Calculated properties

Within r2SCAN, a (101)-oriented surface of IrZr in Pnma is found to have a work function of 3.35 eV.
Within r2SCAN, the (001) surface of Ca3Pt2 in P4/mbm is found to have a work function of 2.60 eV.